Simulation summary

1. near-interface N_O plus F in an a-Al2O3/a-InGaZnO4 stack, within non-crystalline InGaZnO4, 6.5 Å from interface no. 1: TASK (remark: one site in one model; a metastable level in HSE06; the glass itself may hold the carrier; includes a wider rearrangement of the stack; its depth differs with its charge; the same calculation in HSE06 missed its lab check) (+3/+2) charge transition level above the a-InGaZnO4 VBM 1.59 eV
2. Ga vacancy with added 3 H near the interface of amorphous SiO2 on amorphous InGaZnO4 (model 2), within non-crystalline InGaZnO4, 2.4 Å from interface no. 1: HSE06 (remark: one site in one model; a metastable level; the glass itself may hold the carrier; includes a wider rearrangement of the stack; this method missed its lab check) (+2/+1) charge transition level above the a-InGaZnO4 VBM 1.92 eV
3. interstitial H near the interface of amorphous HfO2 on amorphous InGaZnO4, 6.8 Å into the amorphous InGaZnO4 from interface 1, bonded to 1 O at charge +1, bonded to 1 O at charge -1: TASK (remark: one site in one model; one charge is only metastable; the glass itself may hold the carrier; the H stays a proton, with its electrons on the stack's own atoms; the same calculation in HSE06 missed its lab check) (+1/-1) charge transition level above the a-InGaZnO4 VBM 2.86 eV